{"formula": "BiIn (100) surface", "sg": "P4/nmm, tetragonal", "case": "5.0 Å film", "xc": "PBE", "remark": "doubtful", "density of states within about 0.2 eV of the Fermi energy [states/eV per atom]": 0.208}